Simulation summary

According to r²SCAN+rVV10, a surface Ru atom (bonded to O and 9 Ru, and to S of the adsorbate; 1.1 Å below the adsorbate-free surface's top heavy atom) beside intact adsorbed COS on Ru(0001), with a quarter layer of O in hcp hollows (2×2) (coverage 0.99 per nm²) (remark: partly dissociated, with a bond stretched by over 18%; at best metastable, as a reacted form is lower) has a bond length d(Ru-O) of 2.03 Å, a shortest Ru–Ru bond of 2.60 Å, a Ru-Ru bond length (max) of 2.83 Å and a distance from surface Ru to the bonded S atom of the adsorbate of 2.37 Å.